hexagonal La2O3 (P-3m1), F on O's site next to a vacancy of O, charge -2, spin 3/2, on the O site with 6 La at a mean 2.73 Å and the O site with 4 La at a mean 2.39 Å, about Cs symmetry, nucleus: La with 6 O at 2.31 to 2.73 Å and 1 F at 2.96 Å, 3.83 Å from the atom with the most spin by HSE06 (remark: hardly checked against measurements for such a metal; the ground state is unsure; the orbital term is left out, and may be large; the isotropic part lacks core polarization) => isotropic hyperfine constant a_iso of ¹³⁹La 81.0 MHz, ¹³⁹La dipolar hyperfine term A_dip (A∥ = A_iso + 2A_dip) 8.66 MHz